formula, system, method, remark, Co 2p3/2 relative binding energy (substrate line set to zero) [eV]
adsorbate-free Co(0001), "surface Co atom (bonded to H and 9 Co, and to Si of the adsorbate; 0.1 Å above the adsorbate-free surface's top heavy atom; one of 3 alike) beside reacted SiH4 (split into SiH3 (on Co) and H (on Co)), adsorbed at a surface density of 1.19 × 10¹⁴ per cm²", PBEsol ΔSCF on r2SCAN+rVV10 geometries, "its lab check passed, but had no case like this; other products may be lower; about the mean of a spin-split line", 0.00